Computed values

Calculations on tetragonal Ga4 Ir1 Pd3 Y2 in P-4m2, No. 115 with r2SCAN yield an average Bader volume per Y atom of 15.9 Å³, an average Bader volume per Ir atom of 23.1 Å³, an average Bader volume per Pd atom of 21.8 Å³ and an average Bader volume per Ga atom of 15.3 Å³.
With r2SCAN+rVV10, we obtain for monoclinic Er2 Na3 Sb1 Te6 in C2/m, No. 12 an average Bader volume per Na atom of 10.1 Å³, an average Bader volume per Er atom of 17.0 Å³, an average Bader volume per Sb atom of 24.3 Å³ and an average Bader volume per Te atom of 46.7 Å³.